Simulation summary

compound, symmetry, case, functional, result
HgAg2SiSe4(001) slab, I-42m, "top layer a half layer of Ag, then 2 Se", r²SCAN+rVV10, change in distance of the outermost Ag atoms from the slab midplane on relaxation -1.30 Å
PtSrGe(100) slab, P2_13, "top layer Pt, then Sr", r2SCAN, change in distance of the outermost Pt atoms from the slab midplane on relaxation -0.56 Å
TiAl2O5(110) slab, Cmc2_1, "top layer 2 O, then O", r2SCAN, change in distance of the outermost O atoms from the slab midplane on relaxation -0.04 Å
C12H12Cl4Cu2N6(110) slab, C2/c, "top layer H, then H (out of CH2), N, H, CH (out of CH2), C and 2 C", r²SCAN+rVV10, change in distance of the outermost H atoms from the slab midplane on relaxation -0.18 Å
Li2Cu2TeO6, C2/m, "(110) surface, ending in O over Cu", r2SCAN, change in distance of the outermost O atoms from the slab midplane on relaxation -0.08 Å
MoDyO4Cl(110) slab, C2/m, "top layer Cl, then O", r2SCAN, change in distance of the outermost Cl atoms from the slab midplane on relaxation 0.55 Å
CsCl-type HgLi(110) slab, -, "top layer HgLi, then HgLi", r2SCAN, change in distance of the outermost Li atoms from the slab midplane on relaxation 0.06 Å; change in distance of the outermost Hg atoms from the slab midplane on relaxation -0.13 Å
Ba2SrSnO, Imma, "(011) surface, ending in half a plane of O over 2 Ba", r²SCAN+rVV10, change in distance of the outermost O atoms from the slab midplane on relaxation -0.58 Å
Bi2Pd4Zr3Sb2(100) slab, I-42m, "top layer 2 Pd, then Zr3Bi2Sb2", r2SCAN, change in distance of the outermost Pd atoms from the slab midplane on relaxation -0.23 Å
rocksalt InSe(100) slab, Fm-3m, "top layer InSe, then InSe", r2SCAN, change in distance of the outermost In atoms from the slab midplane on relaxation 0.00 Å; change in distance of the outermost Se atoms from the slab midplane on relaxation 0.10 Å
GeNTe, C2/m, "(11-1) surface, ending in Te over Ge", r²SCAN+rVV10, change in distance of the outermost Te atoms from the slab midplane on relaxation 0.02 Å
CsNbP2O8(11-2) slab, C2/m, "top layer 2 O, then O", r2SCAN, change in distance of the outermost O atoms from the slab midplane on relaxation -0.15 Å
Mn3Ca2O8(31-1) slab, C2/m, "top layer 2 O, then Mn", r²SCAN+U, change in distance of the outermost O atoms from the slab midplane on relaxation -0.05 Å
IrLaGe3(100) slab, I4mm, "top layer IrLaGe3, then IrLaGe3", r2SCAN, change in distance of the outermost La atoms from the slab midplane on relaxation -0.20 Å; change in distance of the outermost Ge atoms from the slab midplane on relaxation 0.14 Å; change in distance of the outermost Ir atoms from the slab midplane on relaxation -0.19 Å
MnKHP3O10(10-1) slab, C2/c, "top layer O (out of PO), then P (out of PO) and 2 O", r²SCAN+U, change in distance of the outermost O atoms from the slab midplane on relaxation -0.31 Å
Cu2CaSi2(103) slab, I4/mmm, "top layer Cu, then Si", r2SCAN, change in distance of the outermost Cu atoms from the slab midplane on relaxation -0.35 Å
AlNaH4(001) slab, I4_1/a, "top layer 2 H, then NaAl", r2SCAN, change in distance of the outermost H atoms from the slab midplane on relaxation 0.04 Å
SrMo3O14P2(10-1) slab, P2_1/m, "top layer O, then MoO3", r²SCAN+U, change in distance of the outermost O atoms from the slab midplane on relaxation 0.18 Å
CuP10(011) slab, P-1, "top layer P, then 3 P", r²SCAN+rVV10, change in distance of the outermost P atoms from the slab midplane on relaxation -0.01 Å
Cu2TiS4, Imma, "(011) surface, ending in half a plane of Cu over Cu and S", r2SCAN, change in distance of the outermost Cu atoms from the slab midplane on relaxation -0.75 Å
In2Zn4Ca3(010) slab, C2/m, "top layer In2Zn4Ca3, then In2Zn4Ca3", r2SCAN, change in distance of the outermost Ca atoms from the slab midplane on relaxation -0.04 Å; change in distance of the outermost In atoms from the slab midplane on relaxation 0.22 Å
AlB2-type ScB2(10-10) slab, P6/mmm, "top layer a half layer of Sc, then B", r2SCAN, change in distance of the outermost Sc atoms from the slab midplane on relaxation -0.04 Å
GeS2O6(010) slab, P2_1/c, "top layer O, then O, S, O and Ge", r2SCAN, change in distance of the outermost O atoms from the slab midplane on relaxation 0.45 Å
Mo5As4, I4/m, "(100) surface, ending in As over Mo", r2SCAN, change in distance of the outermost As atoms from the slab midplane on relaxation 0.31 Å
Al2AuSr(001) slab, Cmcm, "top layer Al, then SrAu", r2SCAN, change in distance of the outermost Al atoms from the slab midplane on relaxation -0.17 Å
Sn5Co2La4(001) slab, C2/m, "top layer Sn, then 2 La", r2SCAN, change in distance of the outermost Sn atoms from the slab midplane on relaxation -0.13 Å
antiperovskite Co4N(110) slab, -, "top layer a half layer of Co2N, then 2 Co", r2SCAN, change in distance of the outermost N atoms from the slab midplane on relaxation 0.09 Å
AlInCaS4(110) slab, Cmcm, "top layer InAl, then S", r2SCAN, change in distance of the outermost In atoms from the slab midplane on relaxation -0.73 Å; change in distance of the outermost Al atoms from the slab midplane on relaxation -0.61 Å
RuFeBa4O8(010) slab, Cmmm, "top layer Ba2O2, then FeRuO4", r²SCAN+U, change in distance of the outermost Ba atoms from the slab midplane on relaxation -0.01 Å; change in distance of the outermost O atoms from the slab midplane on relaxation -0.03 Å
TaMn2, P63/mmc, "(10-10) surface, ending in Mn over 2 Ta", r2SCAN, change in distance of the outermost Mn atoms from the slab midplane on relaxation 0.17 Å
orthorhombic perovskite TiNdO3(100) slab, -, "top layer 2 O, then Nd", r²SCAN+U, change in distance of the outermost O atoms from the slab midplane on relaxation -0.22 Å
Sc3ZrSb4, Cmmm, "(201) surface, ending in Sc3ZrSb4 over Sc3ZrSb4", r²SCAN+rVV10, change in distance of the outermost Sb atoms from the slab midplane on relaxation 0.17 Å; change in distance of the outermost Sc atoms from the slab midplane on relaxation -0.16 Å; change in distance of the outermost Zr atoms from the slab midplane on relaxation -0.26 Å